Computed values

Hg2ZnTe3 (#9) by r2SCAN+rVV10 -> V/N 32.4 Å³/atom